{"formula": "VN (vanadium mononitride)", "sg": "I4_1md", "case": "(110) surface, 6.6 Å film", "xc": "r²SCAN+rVV10", "conduction band minimum below the vacuum level [eV]": 3.02}
{"formula": "HfTe2Cl2", "sg": "C2/m", "case": "(001) surface, 12.9 Å film", "xc": "PBEsol", "conduction band minimum below the vacuum level [eV]": 4.70}
{"formula": "Al3InAs3Sb", "sg": "Cm", "case": "(010) surface, 6.3 Å film", "xc": "mBEEF", "conduction band minimum below the vacuum level [eV]": 4.95}
{"formula": "MgCa5S6", "sg": "C2/m", "case": "(010) surface, 17.7 Å film", "xc": "HSE06", "conduction band minimum below the vacuum level [eV]": 1.58}
{"formula": "AlN (aluminum nitride)", "sg": "P4_2/mnm", "case": "(110) surface, 16.8 Å film", "xc": "HSE12s", "conduction band minimum below the vacuum level [eV]": 2.82, "lab value": "AlN (P63mc): electron affinity 1.9 eV"}
{"formula": "ZnIn2SnSb4", "sg": "I-42m", "case": "(100) surface, 12.8 Å film", "xc": "HSE06", "conduction band minimum below the vacuum level [eV]": 4.33}
{"formula": "InAl4As3Sb2", "sg": "C2", "case": "(100) surface, 18.8 Å film", "xc": "r2SCAN", "remark": "doubtful: this method may have relaxed the cell to another structure than the given one", "conduction band minimum below the vacuum level [eV]": 4.53}
{"formula": "NiAsO4", "sg": "I4_1md", "case": "(110) surface, 13.2 Å film", "xc": "r2SCAN", "conduction band minimum below the vacuum level [eV]": 7.37}
{"formula": "MgHg2Te3", "sg": "Imm2", "case": "(010) surface, 13.8 Å film", "xc": "HSE06", "conduction band minimum below the vacuum level [eV]": 4.20}
{"formula": "SnPt3S2Se6", "case": "sheet", "xc": "PBEsol", "remark": "doubtful", "conduction band minimum below the vacuum level [eV]": 4.65}
{"formula": "Cd5SSe2Te2", "sg": "Cm", "case": "(010) surface, 8.8 Å film", "xc": "HSE06", "conduction band minimum below the vacuum level [eV]": 3.86}
{"formula": "AgCd2GaSe4", "sg": "I-42m", "case": "(100) surface, 15.0 Å film", "xc": "LDA", "conduction band minimum below the vacuum level [eV]": 5.33}
{"formula": "ULiN2", "sg": "I4_1/amd", "case": "(001) surface, 5.5 Å film", "xc": "HSE06", "remark": "doubtful", "conduction band minimum below the vacuum level [eV]": 1.27}
{"formula": "Cs3AuO (cesium auride oxide)", "sg": "P6_3/mmc", "case": "(10-10) surface, 13.4 Å film", "xc": "HSE06", "conduction band minimum below the vacuum level [eV]": 1.12}
{"formula": "LaYCrN4", "sg": "P21/m", "case": "(100) surface, 10.5 Å film", "xc": "HSE06", "conduction band minimum below the vacuum level [eV]": 3.70}
{"formula": "FeP4 (iron tetraphosphide)", "case": "thin film exposing the (110) face, about 9 Å thick, with Sb for the outermost P", "xc": "r2SCAN", "conduction band minimum below the vacuum level [eV]": 3.89}
{"formula": "Cs2IrOCl5", "sg": "Cmcm", "case": "(001) surface, 4.3 Å film", "xc": "LDA", "conduction band minimum below the vacuum level [eV]": 5.14}
{"formula": "Zn4SSe3", "sg": "P3m1", "case": "(11-20) surface, 9.8 Å film", "xc": "HSE06", "conduction band minimum below the vacuum level [eV]": 3.36}
{"formula": "BiCuO3", "case": "thin film exposing the (001) face, about 13 Å thick (on the ordered crystal's own axes), with As for the outermost Bi", "xc": "PBEsol+D3(BJ)", "conduction band minimum below the vacuum level [eV]": 5.99}
{"formula": "Cu2BaSb2Se6", "sg": "P-1", "case": "(010) surface, 20.4 Å film", "xc": "HSE06", "conduction band minimum below the vacuum level [eV]": 4.56}
{"formula": "double perovskite calcium magnesium tungstate", "case": "(010) surface, 11.1 Å film", "xc": "r2SCAN", "conduction band minimum below the vacuum level [eV]": 3.27}
{"formula": "SnZrS3Se", "sg": "Pmn2_1", "case": "ultrathin sheet, 3 layers", "xc": "r²SCAN+D3(BJ)-ATM", "remark": "doubtful", "conduction band minimum below the vacuum level [eV]": 6.17}
{"formula": "LiGaO2 (lithium gallium oxide)", "sg": "I-42d", "case": "(110) surface, 7.9 Å film", "xc": "PBEsol", "conduction band minimum below the vacuum level [eV]": 3.63}
{"formula": "Zn4CdMgO6", "sg": "C2/m", "case": "(100) surface, 6.5 Å film", "xc": "PBEsol", "conduction band minimum below the vacuum level [eV]": 4.82}